Calculated properties

A sheet of WTiSe$_{3}$Te (under an in-plane biaxial strain of -1.5%) was studied in DFT-PBE (remark: doubtful), where its electron work function equals 5.39 eV.
A sheet of GeSc2SeTe3 (+1% biaxial strain in its plane) was studied in DFT-PBE (remark: doubtful), where its electron work function equals 4.62 eV.
A sheet of C (+2.4% biaxial strain in its plane) was studied in PW91, where its electron work function equals 4.52 eV.
Within optB88-vdW, a sheet of NiO (nickel oxide) (keeping the SnO lattice) is found to have an electron work function of 5.33 eV.
Within DFT-PBE, a sheet of TiSSe (under an in-plane biaxial strain of +1.2%) (remark: doubtful) is found to have an electron work function of 5.43 eV.
Within hybrid DFT (HSE06), a sheet of Fe$_{2}$AsI (uniaxially strained in-plane by +1%, normal to a shortest lattice vector) (remark: doubtful: this k-mesh is coarse for a metal) is found to have an electron work function of 5.33 eV.
Within WC, a sheet of ZrSiTe is found to have an electron work function of 4.74 eV.
Within DFT-PBE, a sheet of PbTiS$_{3}$ (lead titanium sulfide) (remark: doubtful) is found to have an electron work function of 6.41 eV.
A sheet of AuInTe2 was studied in hybrid DFT (HSE06) (remark: doubtful), where its electron work function equals 4.13 eV.
Within DFT-PBEsol, a sheet of CdSnS3 (+1.5% biaxial strain in its plane) (remark: doubtful) is found to have an electron work function of 6.57 eV.
Within DFT-PBE, a sheet of TaSbBr (remark: doubtful) is found to have an electron work function of 3.20 eV.
A sheet of CrNiBr$_{6}$ (chromium nickel bromide) was studied in DFT-PBE, where its electron work function equals 6.18 eV.